Relaxed structures from a DFT study of P on Si's site at the C core of the 90° Shockley partial in SiC (F-43m)

They can include metastable forms and reference structures, such as a clean host or a free molecule. Learned potentials proposed many of the starting structures, and made any amorphous part.

The defect in the dipole's cell (C288PSi287, charge -1), relaxed in r2SCAN:
576
Lattice="15.0888 -15.1411 0.0158 16.9147 15.1411 -0.0209 0 0 12.3218" pbc="T T T"
Si 17.457 -12.286 0.012
C 12.053 -10.417 0.01
Si 13.835 -9.778 0.01
C 8.443 -7.883 0.017
C 13.822 -7.886 0.007
Si 15.606 -7.253 0.006
C 15.646 -5.366 0.005
C 20.922 -5.381 0.007
Si 22.689 -4.801 0.014
Si 6.604 -4.696 0.011
Si 17.429 -4.732 0.005
C 27.842 -2.919 0.007
C 6.527 -2.804 0.006
C 12.199 -2.827 0
Si 2.875 -2.197 0.011
Si 14.037 -2.201 0.002
Si 19.334 -2.205 0.004
C 2.614 -0.31 0.032
C 14.298 -0.317 0.003
Si 0.81 0.32 0.004
Si 6.052 0.36 0.017
C 16.283 2.211 -0.002
C 27.265 2.156 0.005
Si 18.081 2.843 -0.004
Si 29.042 2.83 -0.006
Si 12.829 2.893 0
C 18.158 4.735 0.001
C 23.551 4.681 0.029
C 12.869 4.762 0.006
Si 25.351 5.333 0.006
Si 14.633 5.373 0.003
Si 19.952 5.353 0.005
C 9.338 7.242 -0.002
C 14.637 7.254 0.006
C 19.97 7.253 0.002
Si 11.105 7.847 0.02
Si 16.403 7.885 0
Si 21.759 7.887 0.007
C 11.08 9.712 0.047
C 16.363 9.774 -0.004
C 21.733 9.79 -0.004
Si 12.828 10.351 0.006
Si 18.129 10.407 -0.007
C 18.029 12.297 -0.015
Si 14.47 12.906 -0.018
Si 10.919 0.493 0.138
Si 23.542 2.758 0.065
Si 24.525 -2.309 0.158
C 25.054 -0.493 0.604
Si 8.819 0.501 1.165
C 26.587 -0.495 1.314
C 9.412 -2.735 1.449
C 13.05 -12.938 1.547
C 14.736 -10.409 1.549
C 20.029 -10.367 1.531
Si 16.503 -9.771 1.548
C 11.13 -7.889 1.547
C 16.488 -7.887 1.546
C 21.773 -7.881 1.538
Si 12.929 -7.254 1.548
Si 23.541 -7.292 1.548
Si 18.256 -7.25 1.545
C 12.967 -5.356 1.547
C 18.289 -5.37 1.543
C 7.551 -5.299 1.548
Si 20.056 -4.753 1.549
Si 9.371 -4.663 1.51
Si 14.773 -4.731 1.545
C 20.147 -2.869 1.538
C 14.886 -2.841 1.545
Si 11.343 -2.154 1.526
Si 16.699 -2.204 1.539
C 22.171 -0.382 1.493
C 16.939 -0.32 1.526
Si 18.753 0.317 1.504
Si 30.171 0.311 1.511
C 3.26 2.228 1.533
C 13.652 2.218 1.542
C 18.964 2.202 1.529
C 8.45 2.317 1.466
Si 15.431 2.847 1.541
Si 20.792 2.804 1.535
Si 4.982 2.903 1.516
Si 10.204 2.943 1.525
C 15.499 4.736 1.543
C 20.851 4.708 1.542
C 26.244 4.666 1.539
C 10.22 4.795 1.539
Si 6.695 5.401 1.508
Si 11.992 5.377 1.545
Si 17.279 5.366 1.542
C 17.293 7.259 1.541
C 22.669 7.252 1.549
Si 13.749 7.869 1.547
Si 19.074 7.889 1.541
C 13.712 9.748 1.549
C 19.042 9.787 1.536
Si 15.463 10.392 1.537
Si 20.823 10.429 1.535
C 15.368 12.279 1.524
Si 17.108 12.928 1.524
C 16.885 14.819 1.518
Si 14.813 -12.296 1.55
Si 11.13 -9.803 1.552
Si 7.546 -7.231 1.559
C 23.534 -5.435 1.553
Si 25.287 -4.838 1.622
C 3.825 -2.814 1.555
Si 21.905 -2.258 1.554
Si 26.958 -2.33 1.551
Si 5.612 -2.146 1.569
C 5.336 -0.258 1.613
C 11.762 -0.3 1.59
Si 3.481 0.342 1.564
Si 13.508 0.325 1.56
Si 26.267 2.731 1.553
Si 22.656 5.33 1.569
C 11.988 7.242 1.557
C 25.245 -2.993 1.704
C 24.382 2.109 1.657
Si 23.916 0.239 1.871
C 9.096 -0.278 2.894
Si 8.606 -2.107 3.022
C 29.275 -0.338 3.01
Si 21.333 0.273 3.024
Si 27.4 0.266 2.964
Si 7.58 2.946 3.014
C 7.579 4.802 3.042
C 15.713 -12.929 3.089
Si 17.463 -12.287 3.093
C 12.049 -10.424 3.089
C 17.393 -10.404 3.087
Si 13.832 -9.782 3.088
Si 19.147 -9.76 3.081
C 8.443 -7.884 3.096
C 13.821 -7.891 3.086
C 19.128 -7.888 3.083
Si 15.604 -7.257 3.086
Si 20.889 -7.273 3.081
Si 10.238 -7.23 3.084
C 15.644 -5.37 3.084
C 20.898 -5.414 3.085
C 10.259 -5.305 3.071
Si 22.659 -4.843 3.091
Si 12.083 -4.706 3.087
Si 17.426 -4.734 3.083
Si 6.656 -4.639 3.094
C 22.671 -3.016 3.077
C 17.535 -2.85 3.079
C 27.839 -2.904 3.099
C 12.169 -2.809 3.095
C 6.646 -2.671 3.092
Si 2.867 -2.2 3.089
Si 14.031 -2.194 3.09
Si 19.316 -2.22 3.08
C 2.622 -0.308 3.087
C 14.303 -0.313 3.111
C 19.546 -0.334 3.057
Si 0.821 0.321 3.07
Si 10.873 0.345 3.092
Si 16.107 0.319 3.087
C 11.018 2.238 3.061
C 16.291 2.21 3.078
C 21.661 2.157 3.097
C 27.24 2.162 3.065
C 5.822 2.351 3.068
Si 18.089 2.841 3.075
Si 29.03 2.82 3.061
Si 12.796 2.85 3.077
C 12.849 4.735 3.084
C 18.164 4.736 3.079
C 23.548 4.683 3.129
Si 25.352 5.33 3.087
Si 9.342 5.399 3.073
Si 14.623 5.359 3.083
Si 19.96 5.356 3.083
C 14.63 7.244 3.086
C 9.334 7.257 3.081
C 19.979 7.264 3.08
Si 11.105 7.846 3.101
Si 16.399 7.88 3.081
Si 21.773 7.903 3.085
C 11.085 9.702 3.127
C 16.359 9.769 3.077
C 21.764 9.828 3.076
Si 12.823 10.356 3.093
Si 18.125 10.404 3.074
C 18.024 12.294 3.065
Si 14.46 12.915 3.054
Si 6.016 0.499 3.215
Si 23.529 2.762 3.187
Si 24.35 -2.343 3.265
C 23.845 -0.513 3.728
Si 8.11 0.508 4.25
C 22.305 -0.502 4.405
C 26.731 -0.382 4.548
C 8.439 2.321 4.549
C 13.036 -12.941 4.622
Si 14.806 -12.301 4.628
C 14.732 -10.413 4.629
C 20.028 -10.364 4.63
Si 11.148 -9.78 4.63
Si 16.501 -9.774 4.627
C 11.139 -7.876 4.624
C 16.485 -7.89 4.626
C 21.774 -7.879 4.621
Si 18.253 -7.254 4.623
Si 23.541 -7.282 4.637
Si 7.546 -7.232 4.638
Si 12.934 -7.249 4.625
C 12.971 -5.356 4.622
C 18.283 -5.377 4.624
C 23.538 -5.425 4.644
C 7.551 -5.302 4.633
Si 20.052 -4.764 4.622
Si 9.368 -4.666 4.623
Si 14.774 -4.731 4.625
C 20.132 -2.892 4.62
C 3.807 -2.832 4.623
C 14.888 -2.846 4.624
C 9.406 -2.737 4.62
Si 21.896 -2.324 4.608
Si 26.954 -2.272 4.631
Si 16.696 -2.205 4.62
Si 5.578 -2.147 4.628
C 16.943 -0.321 4.622
Si 3.419 0.333 4.646
Si 13.444 0.335 4.646
Si 18.739 0.316 4.604
Si 30.151 0.308 4.57
C 3.253 2.228 4.622
C 13.641 2.22 4.621
C 18.953 2.206 4.618
Si 15.429 2.843 4.618
Si 20.774 2.821 4.622
Si 26.336 2.809 4.638
Si 4.978 2.909 4.62
Si 10.197 2.9 4.598
C 15.497 4.734 4.622
C 20.844 4.721 4.628
C 26.278 4.71 4.622
C 10.215 4.769 4.609
Si 22.648 5.341 4.649
Si 6.697 5.4 4.594
Si 11.986 5.368 4.626
Si 17.279 5.363 4.62
C 11.985 7.237 4.638
C 17.291 7.255 4.62
C 22.666 7.259 4.631
Si 13.748 7.864 4.627
Si 19.073 7.883 4.621
C 13.712 9.741 4.627
C 19.038 9.779 4.614
Si 15.461 10.393 4.615
Si 20.818 10.42 4.614
C 15.364 12.284 4.602
Si 17.107 12.929 4.602
C 16.886 14.822 4.584
Si 25.295 -4.826 4.683
C 25.27 -2.974 4.738
Si 11.302 -2.157 4.652
C 5.163 -0.283 4.682
C 11.58 -0.271 4.694
C 24.554 2.141 4.742
Si 24.986 0.263 4.951
C 7.826 -0.284 5.961
Si 21.506 0.263 6.046
Si 19.328 -2.217 6.148
Si 8.325 -2.139 6.094
C 19.637 -0.338 6.103
C 29.358 -0.342 6.126
Si 27.565 0.264 6.081
C 21.691 2.157 6.14
C 5.874 2.256 6.145
Si 7.589 2.933 6.102
C 7.578 4.791 6.128
Si 9.344 5.388 6.149
C 18.028 12.297 6.146
Si 14.466 12.906 6.144
C 15.707 -12.929 6.171
Si 17.457 -12.286 6.172
C 12.053 -10.417 6.171
C 17.393 -10.399 6.169
Si 13.834 -9.778 6.171
Si 19.145 -9.743 6.163
C 8.443 -7.883 6.178
C 13.821 -7.887 6.168
C 19.133 -7.87 6.164
Si 15.605 -7.254 6.167
Si 20.9 -7.254 6.161
Si 10.241 -7.241 6.165
C 15.643 -5.368 6.167
C 20.922 -5.38 6.167
C 10.273 -5.331 6.152
Si 22.69 -4.785 6.181
Si 6.604 -4.696 6.172
Si 12.093 -4.717 6.163
Si 17.426 -4.733 6.164
C 22.748 -2.9 6.19
C 27.837 -2.918 6.169
C 6.527 -2.804 6.167
C 12.2 -2.827 6.162
C 17.538 -2.847 6.163
Si 2.874 -2.197 6.172
Si 14.038 -2.201 6.164
C 2.614 -0.31 6.193
C 14.299 -0.317 6.165
Si 0.809 0.32 6.165
Si 16.097 0.321 6.152
Si 6.052 0.36 6.177
C 16.284 2.21 6.16
C 27.265 2.156 6.167
C 11.074 2.343 6.153
Si 18.083 2.842 6.156
Si 23.539 2.758 6.226
Si 29.042 2.83 6.155
Si 12.829 2.894 6.161
C 18.158 4.734 6.162
C 23.551 4.682 6.191
C 12.869 4.763 6.166
Si 25.351 5.333 6.167
Si 14.633 5.373 6.163
Si 19.953 5.352 6.167
C 9.336 7.247 6.159
C 14.637 7.254 6.166
C 19.97 7.252 6.165
Si 11.102 7.851 6.181
Si 16.402 7.885 6.161
Si 21.759 7.887 6.168
C 11.076 9.716 6.209
C 16.362 9.774 6.156
C 21.733 9.79 6.157
Si 12.824 10.353 6.167
Si 18.129 10.406 6.154
Si 24.515 -2.32 6.329
Si 10.919 0.494 6.299
C 25.053 -0.5 6.765
Si 8.819 0.501 7.326
C 26.587 -0.495 7.477
C 9.412 -2.735 7.61
C 8.45 2.317 7.626
C 13.05 -12.938 7.708
Si 14.813 -12.296 7.711
C 14.736 -10.409 7.71
C 20.029 -10.367 7.692
Si 11.13 -9.803 7.713
Si 16.503 -9.771 7.709
C 11.13 -7.889 7.708
C 16.489 -7.887 7.707
C 21.773 -7.88 7.699
Si 12.929 -7.254 7.71
Si 23.541 -7.291 7.713
Si 7.546 -7.232 7.72
Si 18.256 -7.25 7.704
C 12.967 -5.356 7.709
C 18.289 -5.37 7.704
C 23.534 -5.433 7.725
C 7.551 -5.299 7.709
Si 20.057 -4.753 7.703
Si 9.37 -4.663 7.671
Si 14.773 -4.731 7.707
C 20.148 -2.869 7.7
C 3.824 -2.814 7.716
C 14.886 -2.841 7.711
Si 21.907 -2.259 7.705
Si 26.959 -2.329 7.717
Si 11.343 -2.154 7.687
Si 16.699 -2.204 7.702
Si 5.612 -2.146 7.729
C 22.169 -0.383 7.652
C 16.941 -0.32 7.688
Si 3.481 0.342 7.724
Si 13.508 0.325 7.721
Si 18.756 0.315 7.655
Si 30.172 0.311 7.672
C 3.26 2.228 7.694
C 13.652 2.218 7.702
C 18.965 2.201 7.691
Si 26.267 2.729 7.714
Si 15.431 2.847 7.701
Si 20.794 2.8 7.696
Si 4.982 2.903 7.677
Si 10.204 2.943 7.685
C 15.499 4.736 7.703
C 20.852 4.706 7.708
C 26.243 4.665 7.701
C 10.22 4.795 7.699
Si 22.656 5.329 7.73
Si 6.695 5.402 7.668
Si 11.992 5.377 7.705
Si 17.279 5.366 7.702
C 11.988 7.243 7.717
C 17.293 7.259 7.702
C 22.669 7.252 7.711
Si 13.749 7.869 7.708
Si 19.074 7.889 7.702
C 13.712 9.748 7.709
C 19.042 9.786 7.697
Si 15.463 10.392 7.697
Si 20.823 10.429 7.696
C 15.368 12.279 7.684
Si 17.108 12.928 7.684
C 16.885 14.819 7.679
Si 25.288 -4.839 7.788
C 5.336 -0.258 7.774
C 11.762 -0.3 7.751
C 24.381 2.104 7.821
C 25.247 -2.993 7.881
Si 23.912 0.235 8.024
C 9.096 -0.278 9.055
Si 27.4 0.266 9.123
C 15.714 -12.928 9.25
C 17.394 -10.403 9.248
Si 13.833 -9.782 9.249
Si 19.147 -9.76 9.242
C 13.823 -7.89 9.248
C 19.129 -7.887 9.244
Si 15.605 -7.255 9.246
Si 20.89 -7.276 9.241
Si 10.238 -7.231 9.246
C 15.647 -5.368 9.246
C 20.9 -5.413 9.246
C 10.259 -5.306 9.232
Si 12.083 -4.706 9.248
Si 17.43 -4.733 9.243
C 17.549 -2.85 9.248
Si 2.868 -2.2 9.25
Si 19.322 -2.209 9.224
Si 8.605 -2.107 9.183
C 2.622 -0.308 9.248
C 19.545 -0.333 9.218
C 29.275 -0.338 9.172
Si 0.822 0.322 9.231
Si 16.106 0.32 9.247
Si 21.324 0.266 9.169
C 11.018 2.238 9.221
C 16.29 2.211 9.239
C 27.242 2.162 9.226
C 5.823 2.351 9.229
Si 18.088 2.841 9.234
Si 29.031 2.82 9.221
Si 7.58 2.945 9.175
Si 12.795 2.85 9.237
C 12.849 4.734 9.244
C 18.163 4.735 9.24
C 7.579 4.802 9.203
Si 25.352 5.329 9.248
Si 9.343 5.396 9.234
Si 14.623 5.359 9.243
Si 19.959 5.356 9.245
C 14.63 7.243 9.246
C 9.337 7.253 9.243
C 19.979 7.263 9.242
Si 16.399 7.88 9.242
Si 21.773 7.903 9.246
C 16.36 9.769 9.237
C 21.764 9.828 9.237
Si 18.125 10.404 9.235
C 18.024 12.294 9.225
Si 14.464 12.915 9.216
Si 17.464 -12.287 9.254
C 12.049 -10.424 9.25
C 8.443 -7.885 9.258
Si 22.661 -4.858 9.262
Si 6.655 -4.639 9.255
C 22.656 -3.004 9.299
C 27.844 -2.905 9.262
C 12.168 -2.809 9.257
C 6.646 -2.671 9.253
Si 14.03 -2.194 9.252
C 14.303 -0.313 9.273
Si 10.872 0.345 9.252
C 21.664 2.143 9.268
Si 23.532 2.76 9.35
C 23.548 4.68 9.291
Si 11.108 7.843 9.263
C 11.088 9.699 9.29
Si 12.827 10.355 9.254
Si 24.369 -2.342 9.435
Si 6.016 0.499 9.376
C 23.834 -0.531 9.905
Si 8.11 0.508 10.411
C 22.294 -0.556 10.565
C 26.727 -0.383 10.706
Si 30.152 0.309 10.731
C 8.439 2.32 10.71
C 16.887 14.822 10.745
C 13.037 -12.94 10.783
Si 14.808 -12.3 10.789
C 14.734 -10.411 10.79
C 20.028 -10.364 10.791
Si 11.148 -9.78 10.791
Si 16.503 -9.773 10.788
C 11.139 -7.876 10.785
C 16.489 -7.886 10.787
C 21.775 -7.88 10.782
Si 18.257 -7.252 10.784
Si 23.545 -7.291 10.799
Si 7.545 -7.232 10.799
Si 12.934 -7.249 10.786
C 12.972 -5.356 10.783
C 18.293 -5.366 10.785
C 23.543 -5.43 10.806
C 7.551 -5.302 10.794
Si 20.065 -4.775 10.784
Si 25.303 -4.832 10.846
Si 9.368 -4.666 10.784
Si 14.775 -4.73 10.786
C 20.195 -2.865 10.782
C 3.807 -2.832 10.784
C 14.891 -2.845 10.785
C 9.405 -2.737 10.781
P 21.907 -2.333 10.764
Si 26.963 -2.273 10.793
Si 11.301 -2.156 10.813
Si 16.698 -2.202 10.781
Si 5.577 -2.147 10.789
C 5.163 -0.283 10.843
C 16.942 -0.319 10.783
Si 3.419 0.334 10.807
Si 13.443 0.336 10.807
Si 18.734 0.32 10.766
C 3.253 2.228 10.783
C 13.641 2.22 10.782
C 18.952 2.206 10.779
Si 15.428 2.843 10.779
Si 20.772 2.819 10.784
Si 26.338 2.809 10.798
Si 4.978 2.908 10.781
Si 10.198 2.898 10.759
C 15.497 4.734 10.782
C 20.844 4.718 10.789
C 26.278 4.71 10.783
C 10.216 4.767 10.77
Si 22.648 5.341 10.81
Si 6.697 5.398 10.755
Si 11.987 5.366 10.787
Si 17.278 5.363 10.78
C 11.987 7.234 10.799
C 17.291 7.256 10.781
C 22.666 7.258 10.792
Si 13.749 7.863 10.788
Si 19.072 7.884 10.781
C 13.715 9.74 10.788
C 19.038 9.779 10.775
Si 15.463 10.393 10.776
Si 20.817 10.42 10.775
C 15.367 12.284 10.763
Si 17.109 12.93 10.763
C 25.278 -2.978 10.902
C 11.58 -0.271 10.855
C 24.556 2.139 10.902
Si 24.985 0.265 11.118
C 7.826 -0.284 12.122
Si 21.484 0.263 12.234
Si 27.565 0.264 12.241
C 15.707 -12.929 12.332
C 17.393 -10.399 12.33
Si 19.145 -9.743 12.324
C 19.134 -7.869 12.325
Si 20.9 -7.259 12.324
Si 10.241 -7.241 12.326
C 10.273 -5.33 12.312
Si 12.093 -4.716 12.324
C 22.723 -2.881 12.292
C 17.551 -2.846 12.315
Si 8.325 -2.139 12.255
C 19.631 -0.334 12.266
C 29.357 -0.341 12.286
Si 16.095 0.323 12.313
C 21.692 2.151 12.295
C 5.874 2.256 12.306
C 11.074 2.343 12.315
Si 7.589 2.932 12.263
C 7.578 4.79 12.289
Si 9.345 5.384 12.309
